SrCeN2 (R-3m), neutral Sr-site vacancy (VSr), 28-atom cell
functional: GGA-PBEsol
net spin magnetization integrated over the cell: 2 μ_B
largest local magnetic moment (spin contribution): 0.167 μ_B

AlSeO4F (P-1), neutral native F interstitial (F_{i}), 28-atom cell
functional: r2SCAN+D3(BJ)-ATM
net spin magnetization integrated over the cell: 1 μ_B
largest local magnetic moment (spin contribution): 0.580 μ_B

Sr2HfSnO6 (P2_1/c), Nb substituting for Hf (NbHf), 1 in 4
functional: r²SCAN
net spin magnetization integrated over the cell: 1 μ_B

LiBa4Sb3O12 (Im-3m), Y substituting for Ba, 1 in 8
functional: r²SCAN
remark: doubtful
net spin magnetization integrated over the cell: 0.404 μ_B
largest local magnetic moment (spin contribution): 0.017 μ_B

In8P5As3 (P3m1), neutral In-site vacancy (VIn) (site 3 of 8), 48-atom cell
functional: r²SCAN
remark: doubtful: the moment doesn't fit the electron count, so bands are partly filled on this k-mesh
net spin magnetization integrated over the cell: 1.136 μ_B
largest local magnetic moment (spin contribution): 0.488 μ_B

In4PAsSb2 (I-42m), Sn substituting for In (SnIn), 1 in 16
functional: r²SCAN
remark: doubtful
net spin magnetization integrated over the cell: 0.250 μ_B
largest local magnetic moment (spin contribution): 0.034 μ_B

MgCoCrS4 (Imma), neutral S-site vacancy (VS) (next to 2 Co, 1 Cr and 1 Mg), 28-atom cell
functional: r²SCAN
remark: doubtful: the moment doesn't fit the electron count, so bands are partly filled on this k-mesh
net spin magnetization integrated over the cell: 13.89 μ_B
largest local magnetic moment (spin contribution): 2.882 μ_B

BaLa2RuO6 (R-3), Hf substituting for La, 1 in 8
functional: PBEsol+SOC
net spin magnetization integrated over the cell: 6.91 μ_B
largest local magnetic moment (spin contribution): 1.300 μ_B
largest orbital moment magnitude on any atom: 0.074 μ_B

BeGaAlSe4 (I-4), Pb substituting for Al (PbAl), 1 in 8
functional: r2SCANh
remark: doubtful
net spin magnetization integrated over the cell: 1 μ_B

RbTlI2 (R3m), Pb substituting for Tl (PbTl), 1 in 7
functional: LDA
remark: doubtful: the moment doesn't fit the electron count, so bands are partly filled on this k-mesh
net spin magnetization integrated over the cell: 0.750 μ_B
largest local magnetic moment (spin contribution): 0.455 μ_B

Pb2SO4F2 (C2/c), Se substituting for F (SeF), 1 in 8
functional: r2SCAN+rVV10
net spin magnetization integrated over the cell: 1 μ_B
largest local magnetic moment (spin contribution): 0.547 μ_B

gurimite (barium orthovanadate), Al substituting for vanadium (Al_{V}), 1 in 4
functional: PBEsol+U
net spin magnetization integrated over the cell: 2 μ_B
largest local magnetic moment (spin contribution): 0.632 μ_B

CaPS3 (P2_1/c), C substituting for P (CP), 1 in 8
functional: GGA-PBEsol
net spin magnetization integrated over the cell: 1 μ_B
largest local magnetic moment (spin contribution): 0.172 μ_B

CuH3NCl (I2_13), neutral Cl-site vacancy (VCl), 48-atom cell
functional: GGA-PBEsol
net spin magnetization integrated over the cell: 1 μ_B
largest local magnetic moment (spin contribution): 0.117 μ_B

Ga4Al4N7P (Cm), neutral native P interstitial (P_{i}), 32-atom cell
functional: GGA-PBEsol
remark: doubtful
net spin magnetization integrated over the cell: 0.500 μ_B
largest local magnetic moment (spin contribution): 0.072 μ_B

Sb4S3SeTe2 (R3m), I substituting for S (IS) (site 2 of 3), 16.7% I
functional: MN15-L
remark: doubtful: the moment doesn't fit the electron count, so bands are partly filled on this k-mesh
net spin magnetization integrated over the cell: 0.889 μ_B
largest local magnetic moment (spin contribution): 0.109 μ_B